{"formula": "h-BN", "case": "B_N–N_B pair, at the measured lattice, charge +1, spin 1/2, about Cs symmetry, nucleus: N with 1 N at 1.34 Å and 2 B at 1.38 to 1.55 Å, part of the defect, 1.34 Å from the atom with the most spin", "xc": "HSE06 hybrid DFT", "principal ¹⁴N hyperfine value (smallest in size) [MHz]": -6.38, "principal ¹⁴N hyperfine value (middle in size) [MHz]": -6.53, "principal ¹⁴N hyperfine value (largest in size) [MHz]": 46.7, "core-polarization part of the isotropic ¹⁴N hyperfine coupling [MHz]": -17.1}
{"formula": "wurtzite GaN", "sg": "P63mc", "case": "Au on Ga's site, charge 0, spin 1, about Cs symmetry, nucleus: N with 3 Ga at 1.93 to 1.95 Å and 1 Au at 2.20 Å, 2.2 Å from the atom with the most spin, mean of 2 alike", "xc": "HSE06 hybrid DFT", "remark": "the ground state is unsure", "principal ¹⁴N hyperfine value (smallest in size) [MHz]": 7.14, "principal ¹⁴N hyperfine value (middle in size) [MHz]": 8.28, "principal ¹⁴N hyperfine value (largest in size) [MHz]": 37.4, "core-polarization part of the isotropic ¹⁴N hyperfine coupling [MHz]": -10.5}
{"formula": "wurtzite AlN", "sg": "P63mc", "case": "Re on Al's site, charge -1, spin 5/2, about C3v symmetry, nucleus: N with 4 Al at 1.89 to 1.90 Å, 3.26 Å from the atom with the most spin", "xc": "HSE06 hybrid DFT", "principal ¹⁴N hyperfine value (smallest in size) [MHz]": 1.45, "principal ¹⁴N hyperfine value (middle in size) [MHz]": 1.45, "principal ¹⁴N hyperfine value (largest in size) [MHz]": 2.29, "core-polarization part of the isotropic ¹⁴N hyperfine coupling [MHz]": -0.13}
{"formula": "β-Si3N4", "sg": "P63/m", "case": "Os on Si's site, charge +1, spin 1/2, about Cs symmetry, nucleus: N with 2 Si at 1.74 to 1.76 Å and 1 Os at 1.84 Å, 1.84 Å from the atom with the most spin", "xc": "HSE06 hybrid DFT", "principal ¹⁴N hyperfine value (smallest in size) [MHz]": -0.19, "principal ¹⁴N hyperfine value (middle in size) [MHz]": -1.91, "principal ¹⁴N hyperfine value (largest in size) [MHz]": -2.82, "core-polarization part of the isotropic ¹⁴N hyperfine coupling [MHz]": 0.02}
{"formula": "HfZrO4", "sg": "Pc", "case": "N_O–Ti_Hf pair, polar orthorhombic phase, Hf and Zr in alternate (001) planes, charge 0, spin 1/2, on the O site with 2 Hf and 1 Zr at a mean 2.11 Å, about C1 symmetry, nucleus: N with 1 Ti at 1.94 Å, 1 Hf at 2.26 Å and 1 Zr at 2.29 Å, part of the defect and with the most spin", "xc": "HSE06 hybrid DFT", "remark": "this charge is never the stable one", "principal ¹⁴N hyperfine value (smallest in size) [MHz]": -15.6, "principal ¹⁴N hyperfine value (middle in size) [MHz]": -15.9, "principal ¹⁴N hyperfine value (largest in size) [MHz]": 94.4, "core-polarization part of the isotropic ¹⁴N hyperfine coupling [MHz]": -38.8}
{"formula": "Si2N2O", "sg": "Cmc21", "case": "Al on Si's site next to F on O's site, charge -1, spin 1/2, about C1 symmetry, nucleus: N with 2 Si at 1.69 to 1.70 Å and 1 Al at 1.87 Å, 3.72 Å from the atom with the most spin", "xc": "HSE06 hybrid DFT", "remark": "this charge is never the stable one", "principal ¹⁴N hyperfine value (smallest in size) [MHz]": 16.0, "principal ¹⁴N hyperfine value (middle in size) [MHz]": 16.1, "principal ¹⁴N hyperfine value (largest in size) [MHz]": 20.6, "core-polarization part of the isotropic ¹⁴N hyperfine coupling [MHz]": -1.06}